Calculated properties

dissociation of adsorbed PO into adsorbed O and P on Mo(110) | harmonic transition-state theory on r²SCAN+rVV10//rev-vdW-DF2 (remark: the same calculation in rev-vdW-DF2 missed its lab check on barriers) | log10 of the forward rate constant in s⁻¹ (200 °C) 11.3 | log10 of the forward rate constant in s⁻¹ (300 °C) 11.6 | log10 of the forward rate constant in s⁻¹ (400 °C) 11.9 | log10 of the backward rate constant in s⁻¹ (300 °C, per site at unit coverages) -5.5
reaction CCHCHCHCH(C)O* + O* → CCHCCHCH(C)O* + OH* on the Ru(10-15) surface | harmonic transition-state theory on RPBE//rev-vdW-DF2 (remark: a much lower path may exist) | log10 of the forward rate constant in s⁻¹ (200 °C, per site at unit coverages) -9.1 | log10 of the forward rate constant in s⁻¹ (300 °C, per site at unit coverages) -5.2 | log10 of the forward rate constant in s⁻¹ (400 °C, per site at unit coverages) -2.5 | log10 of the backward rate constant in s⁻¹ (300 °C, per site at unit coverages) 2.2
H-transfer step from adsorbed Rh(CH2CHCH2)(CO)2 to the Rh(211) surface, Rh(CH2CHCH2)(CO)2* → Rh(CH2CHCH)(CO)2* + H* | harmonic transition-state theory on r²SCAN+rVV10//rev-vdW-DF2 (remark: the same calculation in rev-vdW-DF2 missed its lab check on barriers; the slab's lower magnetic state isn't used) | log10 of the forward rate constant in s⁻¹ (200 °C) 9.4 | log10 of the forward rate constant in s⁻¹ (300 °C) 10.0 | log10 of the forward rate constant in s⁻¹ (400 °C) 10.4 | log10 of the backward rate constant in s⁻¹ (300 °C, per site at unit coverages) 8.1 | log10 of the reaction probability per collision from the gas (300 °C) 0.0
the reaction Ir(EtCp)(CO)2* + O* → Ir(cyclo[C(CHCH3)CHCHCHCH])(CO)2* + OH* on Ir(111) | harmonic transition-state theory on rev-vdW-DF2 (remark: this method missed its lab check on barriers) | log10 of the forward rate constant in s⁻¹ (200 °C, per site at unit coverages) 2.4 | log10 of the forward rate constant in s⁻¹ (300 °C, per site at unit coverages) 4.3 | log10 of the forward rate constant in s⁻¹ (400 °C, per site at unit coverages) 5.7 | log10 of the backward rate constant in s⁻¹ (300 °C, per site at unit coverages) 1.2